Computed values

Calculations on Pt3S4Te2 (C2/m, monoclinic) with r2SCAN+D3(BJ) yield a Te–neighbour distance averaged over the 3 closest atoms of 2.643 Å.
With rVV10, we obtain for In2Sb2TeSe5 (Pm) a Te–neighbour distance averaged over the 3 closest atoms of 2.896 Å and a Se–neighbour distance averaged over the 3 closest atoms of 2.886 Å.
Calculations on Hf2ZrTe5Se (Cm, monoclinic) with r2SCAN+D3(BJ) yield a Te–neighbour distance averaged over the 3 closest atoms of 2.888 Å.
With r2SCAN+D3(BJ), we obtain for FeTaTeSe2 (Pm, monoclinic) (remark: not the ground state) a Te–neighbour distance averaged over the 3 closest atoms of 2.776 Å and a Se–neighbour distance averaged over the 3 closest atoms of 2.519 Å.